Calculated properties

Co (0001), bare, reaction Ru(tmm)(CO)3 → Ru(tmm)(CO)3* (between the inhibitors; Ru(tmm)(CO)3 = tricarbonyl(trimethylenemethane)ruthenium) at a full inhibitor layer of trimethoxy(propyl)silane (bound by Si(nPr)(OMe)3 → SiC6H15O3* + ½ H2; 1.4 per nm²), cell footprint 1.47 nm²; optB88-vdW//r2SCAN+rVV10 (remark: not checked against measurements); ΔEr for forming the adsorbed products from the non-interacting reactants -2.12 eV
Ru (10-10), bare, reaction Ru(EtCp)2 → Ru(EtCp)* + EtCp* (Ru(EtCp)2 = bis(ethylcyclopentadienyl)ruthenium), 0.92 nm² supercell, gas pressure 10 Pa; transition-state theory on rev-vdW-DF2//r2SCAN+rVV10 (remark: this method missed its lab check on sticking probabilities; a higher saddle may lie on the way; crowded by its periodic images; its electronic state is in doubt; r2SCAN+rVV10's magnetism here may be an artefact; the adsorbed molecule has a nearly broken bond; the saddle may be that of another motion; with estimated vibrations); log10 of the forward rate constant from the adsorbed state (s⁻¹) at 250 °C 5.5
α-cristobalite SiO2(101) with a surface Si-H density of 4.9 nm⁻², bis(cyclopentadienyl)ruthenium adsorbed, cell footprint 1.63 nm²; transition-state theory on ωB97M-V//r2SCAN+rVV10 (remark: not checked against measurements); molecular desorption activation energy from the local Arrhenius slope at 250 °C 0.44 eV; lg(k_des/s⁻¹), molecular desorption, T = 150 °C 11.0; lg(k_des/s⁻¹), molecular desorption, T = 250 °C 12.0; lg(k_des/s⁻¹), molecular desorption, T = 350 °C 12.7; lg(k_des/s⁻¹), molecular desorption, T = 450 °C 13.2
bare TiN(100) surface, reaction [C4H9S]* + AlH3(NMe3) → H* + [C4H9S]AlH2(NMe3) (AlH3(NMe3) = trihydrido(trimethylamine)aluminium) at a full inhibitor layer of butanethiol (bound by BuSH → C4H9S* + ½ H2; 5.6 per nm²), 1.78 nm² supercell, gas pressure 10 Pa; transition-state theory on rev-vdW-DF2//r2SCAN+rVV10 (remark: not checked against measurements; a higher saddle may lie on the way; from a constrained structure, not a true saddle; other bonds change too; the reference layer relaxed to a lower form; the top is only an upper limit; the top may be a constrained point on the way into the layer; with estimated vibrations); log10(r_net / s⁻¹) per site at 150 °C, competing reactions neglected -22.0; log10(r_net / s⁻¹) per site at 250 °C, competing reactions neglected -17.8; log10(r_net / s⁻¹) per site at 350 °C, competing reactions neglected -14.9